{"compound": "68° asymmetrical (1 -3 10)/(1 -1 -6) grain boundary of Ru2Al3 (Os2Al3 structure)", "method": "r2SCAN + Landauer transport", "remark": "this method missed its lab check on pure metals' clean boundaries; a lower structure may exist; a form of nearly equal energy has another resistance", "specific resistance (resistance × area) [fΩ m²]": 2.80, "mean electron reflection probability for incidence from the (1 -3 10) grain [%]": 55.7, "mean electron reflection probability for incidence from the (1 -1 -6) grain [%]": 54.8, "areal Landauer conductance [×10¹⁵ S/m²]": 0.1975}